Simulation summary

Tl3IO6 (space group R3) | HSE06 hybrid DFT | theoretical least direct gap: 3.05 eV | theoretical band gap with spin-orbit coupling: 2.77 eV